Calculated properties

Within r²SCAN with HSE06 band edges + a hydrogenic model with r²SCAN's band mass, an interstitial Mg atom (Mgᵢ) in diamond cubic elemental silicon [#227] (remark: a lower state may be missing) is found to have a transition level above valence band (+2/+1) of 1.03 eV, a transition level below conduction band (+2/+1) of 0.11 eV, a transition level above valence band (+1/0) of 1.11 eV and a transition level below conduction band (+1/0) of 0.03 eV. In the lab, Si (Fd-3m) shows a defect level below the conduction band of 0.11 eV (for Mg, interstitial Mg, double donor, first donor level, absorption and ESR), a defect level below the conduction band of 0.25 eV (for Mg, double donor, second level, interstitial Mg, absorption and ESR), a defect level below the conduction band of 0.1075 eV (for Mg, donor, interstitial Mg(0)) and a defect level below the conduction band of 0.2565 eV (for Mg, donor, interstitial Mg(+)). the gas-phase reaction ZnH(NiPr2) → ZnH(NHiPr) + propene was studied in r²SCAN-D4//PBE0-D3(BJ) (remark: not checked against measurements), where its reaction enthalpy at 298 K equals 77.2 kJ/mol.